Compound  Symmetry  Functional  Result
monoclinic ZnBe₃Mo₄N₈  No. 6  r2SCAN meta-GGA  E_f -0.76 eV atom⁻¹
monoclinic ZrNiCu₂  No. 8  GGA-PBEsol  V/N 13.5 Å3/atom